Simulation summary

[r²SCAN+rVV10] β-phase Si3N4(0001) with mixed surface termination, 6.0 NH2 plus 6.0 NH per nm², etch step ClF3(g) → ClF2 (near the surface, with no covalent bond to it) + F (held as an anion, near the surface but with no covalent bond to it), with none of the surface's bonds parted (the first reaction of ClF3 near the Si-N back bond (to *NH) of (*N)2(*NH)SiF), surface area of 1.50 nm² per cell (remark: the gas has taken charge in one state, which semilocal DFT tends to put too low): zero-point correction to the reaction energy (from the separated reactants to the product) = -0.04 eV
[ωB97M-V/SMD//B3LYP-D4] second transition state in the aqueous oxidation of the Si-Si bond of SiF3-Si(OH)3 (a cluster model of silicon) by peracetic acid, 3 further explicit waters, etchant at 1 mol/L, multistep oxidation; at this point: Si-O forms, Si-Si breaks, O-O breaks and H transfer: Si-Si Wiberg bond order (bond to the leaving group) = 0.61, intrinsic atomic orbital charge on the central Si = 1.67 e, intrinsic atomic orbital charge on the leaving Si = 1.47 e
[r²SCAN+rVV10] zinc-blende-type GaN alloyed with Be and Sn at cation fractions of 8.33% and 8.33%, respectively, zero stress, one Ga40Be4Sn4N48 special quasirandom structure (SQS): volume per cation site = 22.57 Å³
[r²SCAN-D4//rev-vdW-DF2] solid Lu(hmds)(C5Me5)2, molecular crystal, space group P-3, 6 formula units per primitive cell, hypothetical packing copied from the La analogue (remark: the same calculation in rev-vdW-DF2 missed its lab check on differences between like compounds): static sublimation energy (no vibrations) = 126.3 kJ/mol, sublimation enthalpy at 298 K (estimated as the static energy minus 2RT) = 121.3 kJ/mol, D4 dispersion part of the static sublimation energy = 94.3 kJ/mol
[ωB97X-D3(BJ)] oxidative addition reaction RhH(PF3)3 + Si2H6 → RhH(SiH3)2(PF3)3 in the gas phase: activation entropy at 298 K and 1 bar (from separated reactants, singlet path) = -172.0 J/(mol K), zero-point contribution to the activation enthalpy (from separated reactants, singlet path) = 5.9 kJ/mol
[rev-vdW-DF2] bare rutile SnO2(110), ordered monolayer of the carboxylic acid C3H6O2 (R-COOH → RCOO* + H*, R = ethyl, H* on a surface anion), 4.66 molecules per nm², 2 per cell (remark: this kind of calculation missed its lab check; sensitive to the slab's thickness; not every molecule is bonded to the surface; protons moved, so the layer isn't quite the equation's product): monolayer thickness (from the uncoated surface's top atom to the molecules', not counting H) = 4.2 Å
[r²SCAN+rVV10] α-AlF3 (11-20) surface, ligand transfer F* + AlCl(CH3)2 → CH3* + AlFCl(CH3), which hands CH3 to a top Al atom (originally bonded to 5 F), surface area of 1.39 nm² per cell: Bader charge of the reacting F atom at the transition state = -0.92 e, Bader charge of the reacting C atom at the transition state = -0.83 e
[HSE06 at r²SCAN's lattice] wurtzite GaN in P63mc, Fe on Ga's site next to Mg on Ga's site, charge -1, Cs symmetry, local vibrational mode: the highest of 3, in a phonon gap (remark: its lab check passed, but had no case like this): harmonic wavenumber = 375 cm-1
[HSE06-D3(BJ)//r²SCAN+rVV10] GaF3(01-12) surface at its five-coordinated site, reaction Ga* + CH3CN(g) → Ga(CH3CN)* at a top Ga atom (originally bonded to 5 F), surface area of 2.01 nm² per cell (remark: not checked against measurements): reaction energy of the ligand's uptake = -1.75 eV
[HSE06-D3(BJ)] (101)-oriented alpha-cristobalite SiO2 with 4.9 Q3 Si-OH surface sites per nm², band of the Si-O stretch of O bonded to Hf and Si (mixed with the Hf-O stretch of O bonded to Hf and Si; one mode per cell) at the reacting site before the step O-HfCl3* + H2Se → O-HfCl2(SeH)* + HCl (earlier: HfCl4 binds at O-H and loses Cl as HCl), in-plane cell area of 1.6 nm² (remark: such values missed their lab check in r2SCAN+rVV10): harmonic wavenumber = 1039 cm-1
[DFT-PBEsol] ruthenium aluminide (RuAl) in Pm-3m, random substitution of aluminum by silicon, defect-to-lattice-site ratio 6.1:100, corresponding to 12% of the aluminum positions: root-mean-square displacement of the atoms from their lattice sites = 0.04 Å, largest principal strain against the perfect crystal at equal volume (in any cell, uncertain by up to 2 points) = 0.1 %
[PBEsol (partly with r²SCAN force constants) + T-matrix and Boltzmann transport] zincite (zinc oxide), substitutional silver impurity at the zinc site, charge state -1, free-carrier scattering neglected, defect concentration 1 × 10²⁰ cm⁻³ (remark: the same calculation in r2SCAN missed its lab check on dopants that give free carriers; the defect's scattering is probably a little low; rough, as an atom is too loosely held to be harmonic): mean phonon-defect scattering rate (1.5 THz) = 23 ns⁻¹, mean phonon-defect scattering rate (2 THz) = 25 ns⁻¹, mean phonon-defect scattering rate (3 THz) = 63 ns⁻¹, mean phonon-defect scattering rate (4 THz) = 61 ns⁻¹